Simulation summary

Formula, Space group, System, Theory, Remark, Ionisation energy [eV]
KCO2H, Cmcm, "(100) surface, 11.7 Å film", HLE17, -, 8.58
NaF₃(112̄0) surface, R3̄m, 5.6 Å thick film, HSE06 hybrid DFT, -, 9.20
Tl₂CdGeS₄(100) surface, I4̄2m, 11.5 Å thick film, LAK, -, 6.32
MgCdZn₃Te₅(112̄0) surface, R3m, 4.4 Å thick film, HSE06 hybrid DFT, -, 6.02
SrGaAlSe₄(101) surface, P4/nbm, 9.6 Å thick film, HSE12, -, 6.53
Rb₂VCl₃F(100) surface, Immm, 10.5 Å thick film, HSE06 hybrid DFT, not the ground state, 3.97
LuScS₂Br₂, Pmm2, "freestanding sheet, layer count 1", rVV10, doubtful, 6.81
BiSO₃F(010) surface, P2₁/m, 14.2 Å thick film, DFT-LDA, -, 6.25
Mg2ZnN2, C2/m, "(100) surface, 18.5 Å film", r2SCAN meta-GGA, -, 4.47
BaCaCdSb₂(100) surface, Cmc2₁, 7.1 Å thick film, r2SCAN meta-GGA, -, 3.73
LiInS2, Pna21, "(100) surface, 3.4 Å film", r2SCAN+D3(BJ)-ATM, -, 6.39
Pd₂SeS₃(100) surface, P2₁, 5.8 Å thick film, HSE06 hybrid DFT, -, 6.03
Hf₄ZrSe₈Te₂, -, freestanding sheet, MS1, -, 5.10
MgIn₂Po₄(101) surface, I4̄2m, 5.7 Å thick film, DFT (PBEsol), -, 5.20
NaO (sodium peroxide), Immm, "(010) slab, 4.8 Å thick film", r2SCAN+rVV10, -, 3.83
PbF₃(001) surface, Fm3̄m, 9.0 Å thick film, HSE06 hybrid DFT, -, 9.25
NaLi2AgI4, I-42m, "(100) surface, 6.6 Å film", DFT (PBEsol), -, 5.81
CaZnSbH(112̄0) surface, R3̄m, 4.3 Å thick film, DFT (PBEsol), -, 4.77
CoTeI, C2/m, "freestanding sheet, thickness of 3 layers", rVV10, -, 4.87
HfSnS₄, -, "P substituting for S (P_S) (next to 1 Hf and 2 Sn) in a sheet, doped with 6.25% phosphorus", TASK, doubtful, 6.84
RbCuCl₃ (rubidium copper trichloride), I4/mmm, "(100) slab, 10.2 Å thick film", r2SCAN meta-GGA, "doubtful: the k-mesh, or the interpolation on it, may be too coarse", 6.36
H₂InPO₅(001) surface, P1̄, 13.0 Å thick film, rMS-RPBEl, -, 7.08
Li₂AcBS₄(100) surface, I4̄2m, 6.3 Å thick film, DFT (PBEsol), -, 5.99
RbZnP(112̄0) surface, P6₃/mmc, 10.1 Å thick film, optPBE-vdW, -, 3.69
Hf₅Se₆Te₄, Cm, "freestanding sheet, layer count 1", HSE12s, doubtful: this k-mesh is coarse for a metal, 5.27
Mg₂HgZnSe₄(100) surface, I4̄2m, 8.9 Å thick film, HSE06 hybrid DFT, -, 5.99
CuC₄N₂H₄Cl₂, -, freestanding sheet, PBEsol+SOC, -, 5.39
MgZn₂Se₂Te(010) surface, Cm, 4.2 Å thick film, r2SCAN meta-GGA, -, 6.08
LaCoC(010) surface, P2₁/c, 6.2 Å thick film, HSE12s+SOC, -, 2.48
NaGaO₂ (sodium gallate), -, "(010) thin film, approximately 7 Å thick", HISS, -, 7.53
CsRbIn₂O₂(010) surface, Cm, 7.1 Å thick film, HSE06 hybrid DFT, "doubtful: the cells may differ in a second way, such as a distortion that only some of them made, so their differences needn't come from the stated change", 3.57
In₂AsBi(110) surface, I4̄2d, 9.2 Å thick film, r2SCAN meta-GGA, -, 4.68